Calculated properties

[MGGAC] Ca4Al2N, (110) film, about 8 Å thick (on the ordered crystal's own axes), with Ba for the outermost Ca: vacuum work function = 2.2 eV
[PET-OMat-S (machine-learned potential)] BaPd4BiP2 (P4/mmm), lead substitutional on bismuth, 1 in 4: substitution energy = -0.1 eV
[hybrid DFT (HSE06)] Co5Ni2Al7 (C2/m), neutral Co-on-Ni antisite, 28-atom cell: DOS near EF (about ±0.4 eV) = 0.285 states/eV per atom, degree of spin polarisation around EF = 1.10 %, total magnetization of the cell = 9.008 μB, maximum local spin moment = 1.212 μB
[rev-vdW-DF2] SnSi4C3Ge2 (Imm2), 2D slab, 1 layer: cleaving energy = 0.3 J/m2
[SCAN+rVV10] Y2Se3 (C2/m), neutral selenium-site vacancy (site 1 of 2), 30-atom cell, Y-rich (remark: doubtful: it includes the strain energy of another functional's geometry): formation enthalpy = 1.1 eV
[DFT-PBEsol] ordered FeGa0.25Al0.75 (Pmmm), zinc substitutional on iron (next to 6 Al and 2 Ga), 6.25% Zn: DOS near EF (about ±0.4 eV) = 1.032 states/eV per atom, degree of spin polarisation around EF = -47.32 %, total magnetization of the cell = 8.386 μB, maximum local spin moment = 1.122 μB
[HISS] AuBiOS (Cmme), tin substitutional on bismuth, 1 in 8: DOS near EF (about ±0.4 eV) = 0.098 states/eV per atom
[r2SCAN+SOC] Ir4Al (I4/m), (001) surface, 9.6 Å film: DOS near EF (about ±0.2 eV) = 0.869 states/eV per atom
[r2SCAN+SOC] ordered Hf0.5Ti0.5N (P6_3/mmc), neutral antisite titanium on the hafnium sublattice, 32-atom cell, from the pure elements: formation enthalpy = 0.1 eV
[DFT (r2SCAN)] Ir5Co3 (Cmmm), neutral cobalt-site vacancy (next to 2 Co and 10 Ir), 32-atom cell: DOS near EF (about ±0.4 eV) = 1.107 states/eV per atom, degree of spin polarisation around EF = -16.07 %, total magnetization of the cell = 28.26 μB, maximum local spin moment = 2.019 μB
[r2SCAN+rVV10] ZrTi2SnSe8 (C2/m), neutral antisite tin on the titanium sublattice, 36-atom cell, from the pure elements: formation enthalpy = 2.8 eV
[DFT (r2SCAN)] ordered Pb2SnS1.5Se1.5 (P1), germanium substitutional on lead (site 4 of 4), 1 in 8: theoretical largest eigenvalue gap in the neighborhood of the Fermi level = 0.873 eV, theoretical E_gap (HOMO-LUMO) = 0.873 eV
[DFT (LDA)] Fe3Co2Ni2 (R3m), (11-20) surface plane, 6.2 Å film: vacuum work function = 4.2 eV
[MS-B86bl] SrNbO3 (R-3c) (remark: doubtful): DOS near EF (about ±0.4 eV) = 0.294 states/eV per atom
[DFT-PBEsol] LiMgCl2Br (P2_1/m), (010) surface plane, 5.6 Å film: theoretical direct gap Eg,dir = 4.577 eV
[hybrid DFT (HSE06)] Hf3Rh2In3 (P31m), neutral In vacancy, 48-atom cell, from the pure elements (remark: doubtful: it includes the strain energy of another functional's geometry): formation enthalpy = 2.4 eV